Computed values

Q: What does RPBE//r2SCAN+rVV10 give for the reaction GaCl(g) → GaCl* (adsorption of a growth species) on clean GaAs (111)A substrate with the (2×2) surface structure (1.66 nm² surface cell) (remark: not checked against measurements)?
A: The adsorption energy Ead (more negative means stronger binding) is 1.20 eV.